Calculated properties

Formula & Space group & Case & Theory & Remark & Result \\
\hline
chalcopyrite AgGaSe$_{2}$ & I$\bar{4}$2d & - & r2SCAN & - & magnetization M 0.00 Bohr magnetons per atom \\
Ga$_{2}$GeTe & I$\bar{4}$2d & - & DD-RSH-CAM with spin-orbit coupling & - & calculated band gap 1.08 eV \\
TiVW$_{2}$ (010) & Immm & - & r2SCAN & - & E$_{surf}$ 2.86 J/m^2 \\
scheelite-type NaReO$_{4}$ & - & - & r2SCAN+rVV10 & - & shear modulus 19 GPa; Young modulus 50 GPa \\
LiSrMgSiN$_{3}$ & C2/m & - & r2SCAN & - & mass density 3.63 g/cm3; ΔE vs. competing phases 8 meV atom⁻¹; crystal binding energy relative to isolated atoms 4.59 eV per atom \\
YInTe$_{2}$ & R$\bar{3}$m & - & HSE06 & - & phonon thermal conductivity along a at 300 K from the BTE with HSE06 force constants 1.14 W m⁻¹ K⁻¹; lattice contribution to the thermal conductivity along b at 300 K (Boltzmann transport, HSE06 hybrid functional) 1.14 W m⁻¹ K⁻¹; lattice thermal cond. κ$_{latt}$ ∥ c (T = 300 K, HSE06, Boltzmann eq.) 0.79 W m⁻¹ K⁻¹; phonon MFP at 50% of cumulative κ$_{L}$ at 300 K from the HSE06 Boltzmann transport equation 7.4 nm; orientation-averaged phonon thermal conductivity at 300 K excluding phonon-isotope scattering (BTE with the HSE06 hybrid functional) 1.02 W m⁻¹ K⁻¹; relative contribution of four-phonon processes to the scattering of heat-carrying modes at 300 K, from the Boltzmann transport equation with HSE06 22.7 % \\
Cs$_{3}$VF$_{8}$ & P6$_{3}$mc & - & r2SCAN+U & - & atomic volume 20.7 Å^3/atom \\
Mg$_{2}$CdZn$_{2}$S$_{5}$ (001) & I$\bar{4}$m2 & - & r2SCAN+rVV10 & - & E$_{surf}$ 0.84 J/m^2 \\
MgHgSeS & P3m1 & - & strained cells' levels (r2SCAN, without spin-orbit coupling) & - & hole deformation potential 1.2 eV \\
beta-Ge3N4 & P63/m & - & r2SCAN with independent particles and HSE06's gap, at 589 nm & - & optical birefringence at λ = 589 nm (provided ħω is below the direct bandgap) 0.027; index of refraction at λ = 589 nm (if hν is below the direct bandgap) 2.13 \\
Rb2CuTaTe4 & Fddd & - & r2SCAN & - & mass density 5.09 g/cm3; ΔE vs. competing phases 5 meV atom⁻¹; crystal binding energy relative to isolated atoms 3.58 eV per atom \\
CaSn$_{2}$O$_{4}$ & Imma & - & G0W0@r2SCAN, before the exciton & - & calculated G₀W₀ quasiparticle gap (excitonic effects neglected) 3.00 eV \\
CuAu-ordered GaAlAs2 & P-4m2 & - & TASK & - & calculated band gap 2.02 eV \\
Cu$_{2}$ZnGeTeS$_{3}$ & Cm & - & strained cells' stresses (r2SCAN) & - & longitudinal elastic constant c$_{l}$ (input to AMSET) 117 GPa \\
Cd$_{2}$ZnS$_{3}$ & Cmc2$_{1}$ & temperature: 300, mass of: Cd, mass: 200.6 & Boltzmann equation in r2SCAN, with Cd's mass set to 200.6 & - & Tr(κ$_{ph}$)/3 at T = 300 K from the phonon Boltzmann equation at the r2SCAN level, with one atomic species assigned a different mass 5.65 W m⁻¹ K⁻¹; largest principal value of the r2SCAN BTE lattice thermal conductivity tensor at 300 K with the mass of one element artificially altered 6.08 W m⁻¹ K⁻¹; lowest directional κ$_{L}$ at 300 K (r2SCAN, phonon BTE, mass of one element altered) 5.30 W m⁻¹ K⁻¹; κ$_{lat}$ anisotropy ratio (max/min) at 300 K from the r2SCAN phonon BTE with mass substitution on a single element 1.15; mean phonon thermal conductivity of the isotopically pure crystal at 300 K from the Boltzmann transport equation in r2SCAN, with the mass of one element altered 5.86 W m⁻¹ K⁻¹; mean relative phonon linewidth at 300 K (BTE, r2SCAN, one element's mass changed) 1.00 % \\
GaGeO$_{3}$ & P$\bar{3}$1m & - & r2SCAN & without LO-TO splitting & top zone-centre optical mode 797 cm⁻¹ \\